Calculated properties

[r2SCAN] scandium-doped ZrO₂ in the polar Pca2_1 phase, Sc on 12.5% of cation sites with compensating V_O on 3.12% of O sites, epitaxially strained to the (001) plane of the polar phase at 0% biaxial strain, in its own lowest-energy orientation, single Zr₂₈Sc₄O₆₂ SQS (remark: not checked against measurements): pseudocubic lattice parameter, shortest axis = 5.074 Å, intermediate-length cell edge in the pseudocubic setting = 5.114 Å, longest pseudocubic lattice constant = 5.251 Å
[r²SCAN+rVV10] non-polar orthorhombic (Pbcn) HfO2 with Si on 6.25% of the cation sites and Ce on 6.25% of the cation sites, stress-free, one quasi-random Hf28Si2Ce2O64 cell (remark: not checked against measurements): pseudocubic lattice parameter, shortest axis = 4.951 Å, intermediate-length cell edge in the pseudocubic setting = 5.130 Å, longest pseudocubic lattice constant = 5.587 Å
[LDA] antipolar orthorhombic (Pbca) ZrO₂ doped with 12.5 cat.% Ga, charge-compensated by oxygen vacancies on 3.12% of the O sites, epitaxially strained to the (111) plane of the polar phase at +2% biaxial strain, in its own lowest-energy orientation, single Zr₂₈Ga₄O₆₂ SQS (remark: not checked against measurements): pseudocubic lattice parameter, shortest axis = 5.015 Å, intermediate-length cell edge in the pseudocubic setting = 5.071 Å, longest pseudocubic lattice constant = 5.203 Å
[PBEsol] polar orthorhombic (Pca21) HfO2 with Ca on 6.25% of the cation sites and compensating vacancies on 3.12% of the O sites, clamped to the polar phase's (111) plane at -2% biaxial strain, in its own lowest orientation, one quasi-random Hf30Ca2O62 cell (remark: not checked against measurements): pseudocubic lattice parameter, shortest axis = 4.987 Å, intermediate-length cell edge in the pseudocubic setting = 5.057 Å, longest pseudocubic lattice constant = 5.193 Å
[r²SCAN+rVV10] polar orthorhombic Hf₀.₅Zr₀.₅O₂ (space group Pca2₁), epitaxially strained to the (011) plane of the polar phase at -1% biaxial strain, in its own lowest-energy orientation, single Hf₁₆Zr₁₆O₆₄ SQS (remark: not checked against measurements): pseudocubic lattice parameter, shortest axis = 5.042 Å, intermediate-length cell edge in the pseudocubic setting = 5.058 Å, longest pseudocubic lattice constant = 5.198 Å
[HSE06] Y+V co-substituted HfO₂ with the tetragonal P42/nmc structure (cation-site fractions: 6.25% Y, 6.25% V), 0 GPa, Hf₂₈Y₂V₂O₆₄ quasirandom supercell, single configuration (remark: not checked against measurements; the tetragonal cell is distorted, and is tetragonal only on average): pseudocubic lattice parameter, shortest axis = 5.073 Å, intermediate-length cell edge in the pseudocubic setting = 5.089 Å, longest pseudocubic lattice constant = 5.214 Å
[r2SCAN] polar orthorhombic (Pca21) HfO2 with Y on 6.25% of the cation sites and compensating vacancies on 1.56% of the O sites, clamped to the polar phase's (111) plane at +2% biaxial strain, in its own lowest orientation, one quasi-random Hf30Y2O63 cell (remark: not checked against measurements): pseudocubic lattice parameter, shortest axis = 5.090 Å, intermediate-length cell edge in the pseudocubic setting = 5.121 Å, longest pseudocubic lattice constant = 5.305 Å
[r²SCAN+rVV10] Pr-substituted m-phase ZrO₂ (P21/c) with a Pr cation fraction of 12.5% and a compensating O-vacancy fraction of 3.12%, 0 GPa, Zr₂₈Pr₄O₆₂ quasirandom supercell, single configuration (remark: not checked against measurements): pseudocubic lattice parameter, shortest axis = 5.200 Å, intermediate-length cell edge in the pseudocubic setting = 5.269 Å, longest pseudocubic lattice constant = 5.345 Å